Computed values

r2SCAN gives F in the Σ5 (001) twist grain boundary of FCC Rh (1 solute atom per 0.72 nm²) (remark: not checked against measurements) a free-surface segregation energy, ΔE$_{seg}$^FS, relative to substitutional solute in bulk Rh, with the solute where cleavage leaves it (negative = segregation favored) of -3.47 eV.